Computed values

the gas-phase dissociative ionization e⁻ + GeFBr3 → GeFBr2⁺ + Br + 2 e⁻ was studied in B2GP-PLYP-D3(BJ)//ωB97X-D3(BJ) (remark: not checked against measurements), where its thermochemical onset at 0 K equals 11.67 eV. Within ωB97M-V//ωB97X-D3(BJ), the gas-phase EI fragmentation COF2 + e⁻ → [FCO]⁺ + F + 2e⁻ (remark: not checked against measurements) is found to have a thermochemical onset at 0 K of 14.56 eV. Within r2SCAN-D4//ωB97X-D3(BJ), Cl⁻ production by DEA to gas-phase TiCl2(OH) with TiCl(OH) as the neutral fragment (remark: not checked against measurements) is found to have a thermochemical onset at 0 K of 1.28 eV. Within B2GP-PLYP-D3(BJ)//ωB97X-D3(BJ), dissociative electron capture by gaseous CClBr2I to give CBr2I⁻ and atomic chlorine (remark: not checked against measurements) is found to have a thermochemical onset at 0 K of 0.52 eV. O⁻ production by DEA to gas-phase LuOCl with LuCl as the neutral fragment was studied in B2GP-PLYP-D3(BJ)//ωB97X-D3(BJ) (remark: not checked against measurements), where its thermochemical onset at 0 K equals 4.12 eV. Within ωB97M-V//ωB97X-D3(BJ), the gas-phase dissociative ionization e⁻ + GaMe3(CO) → GaMe3⁺ + CO + 2 e⁻ (remark: not checked against measurements) is found to have a thermochemical onset at 0 K of 8.73 eV. Within PBE0-D3(BJ)//ωB97X-D3(BJ), the gas-phase dissociative electron attachment e⁻ + RuEt(CO) → Ru(CO)⁻ + C2H5 (remark: not checked against measurements) is found to have a thermochemical onset at 0 K of 1.35 eV. the gas-phase EI fragmentation GeFCl3 + e⁻ → [GeCl3]⁺ + F + 2e⁻ was studied in B2GP-PLYP-D3(BJ)//ωB97X-D3(BJ) (remark: not checked against measurements), where its thermochemical onset at 0 K equals 13.54 eV.